Calculated properties

r2SCAN predicts that Cu4CsSeS2 (space group P4/mmm, tetragonal) has an E_f of -0.51 eV/atom.
r2SCAN+D4 predicts that PSBr (space group Pbcm, orthorhombic) has an E_f of -0.26 eV/atom.
r2SCAN+rVV10 gives Hg4NbCl6 (space group P-31m) a ρ of 6.75 g/cm3, a decomposition energy (negative if stable) of 27 meV/atom, a cohesive energy of 2.58 eV/atom and an electronic DOS g(EF) of 0.12 per eV per atom.
r2SCAN predicts that B2 RhY (space group Pm-3m, cubic) has a spectral width of the transparent region above the lowest plasmon frequency of 0.01 eV, a hyperbolic window width ΔE of 0.00 eV, a C* of 16, a L* of 71, an a* (+ red, − green) of 8 and a b* component in CIE L*a*b* color space of 14.
r2SCAN gives TlAgSb2Te4 (space group C2/m) an atomic volume of 31.2 Å³ per atom.
LDA predicts that ZrBe2 (space group P6/mmm) (compare: mixture) has a V0 (LDA) of 12.99 Å³ per atom and an energy of formation ΔEf (DFT-LDA) of -0.131 eV/atom.
PBE gives CoLiTe2 (space group P-3m1, trigonal) an E_f of -0.42 eV/atom.
r2SCAN+rVV10 gives InSc2Au3O6 (space group P63/mcm, hexagonal) a calculated Kane energy at the minimum direct band gap of 0.00 eV.
r2SCAN+rVV10 predicts that SmLiSe2 (space group R-3m, rhombohedral) has a ρ of 5.48 g/cm3 and a decomposition energy (negative if stable) of -18 meV/atom.
phonons alone in PBEsol, at 300 K gives Re2VNb (space group Fm-3m, cubic) a 300 K mean free path of conduction electrons of 16.3 nm.
r2SCAN+rVV10 predicts that NbO2I (space group Pnma, orthorhombic) has an E_f of -2.23 eV/atom.
r2SCAN gives Ga2Ra3N4 (space group Pnna, orthorhombic) a ρ of 8.27 g/cm3, a decomposition energy (negative if stable) of -6 meV/atom and a cohesive energy of 3.81 eV/atom.